Computed values

formula, case, functional, remark, C_Q(¹⁷O) [MHz]
amorphous InGaZnO_x (In/Ga/Zn molar ratio 1/4/1), "O atom (bonded to 2 Ga and 1 Zn; 2.96 Å from the defect) at an O vacancy (charge 0; the missing O was bonded to 2 Ga and 1 Zn; nearest metals Ga at 1.5 Å, Ga at 1.6 Å, Zn at 2.2 Å, Zn at 3.6 Å and Zn at 3.6 Å)", LAK on r2SCAN geometries, such values missed their lab check; a learned potential made the glass, 5.87